Calculations on a parallel bilayer of boron phosphide on MoS2 in AbA Ca stacking (sites lettered from the bottom, anions in capitals, strained to a common lattice) with HSE06 on r2SCAN+rVV10 geometries (remark: not checked against measurements) yield a valence-band maximum (VBM) at K vs. vacuum above the slab of -5.439 eV, a layer 1 character of the valence-band maximum (bottom layer = 1) of 4 %, a layer 2 character of the valence-band maximum (bottom layer = 1) of 96 %, a K-valley conduction band edge Ec relative to the vacuum level on the upper side of -4.157 eV, a layer 1 contribution to the CBM (layers counted from the bottom) of 100 % and a layer 2 contribution to the CBM (layers counted from the bottom) of 0.00 %.

Calculations on the gas-phase dissociative electron attachment e⁻ + MoCl5(SMe) → MoCl4(SMe) + Cl⁻ with ωB97M-V//ωB97X-D3(BJ) (remark: not checked against measurements; spin-contaminated) yield a thermochemical threshold at 0 K of -2.48 eV.

Calculations on interstitial H in non-crystalline In-Zn oxide of metal ratio In:Zn = 2:1 with HSE06 (relaxed in HSE06) (remark: a learned potential made the glass; the activation energy is too high, to judge by measurements) yield a standard deviation over samples of the long-range migration barrier from the deepest site, charge +1 of 0.20 eV.

Calculations on interstitial H in non-crystalline Ga-Zn oxide of metal ratio Ga:Zn = 2:1 with HSE (remark: a learned potential made the glass; not checked against measurements; in r2SCAN it would probably ionise first at some sites) yield a standard deviation among sites of the lowest barrier to a single H jump between cations, q = -1 of 0.29 eV.